DFT results

diffusion of the Si vacancy along the coincidence interface of tetragonal MoSi2(110) with bcc Ta(110) (matched at 3:7 surface cells, rotated by 24.7°, Ta strained by 1.4% and -3.1%) was studied in GGA-PBEsol (remark: the same calculation in r2SCAN missed its lab check; an idealized interface), where its segregation energy from the same defect in bulk MoSi2 (negative if bound) equals -0.56 eV.